First-principles data

AlEt3 adsorbed on bare GaN(10-10), associative (non-dissociative) adsorption at 1.01 nm⁻² | r2SCAN+rVV10 (remark: at best metastable, as a reacted form is lower in r2SCAN+rVV10) | shortest bond length between an C atom of the adsorbate and an Ga atom of the surface: 2.18 Å | shortest bond length between an Al atom of the adsorbate and an N atom of the surface: 1.90 Å | largest Δd(Al-C) on adsorption: 0.266 Å | largest Δd(C-H) on adsorption: 0.025 Å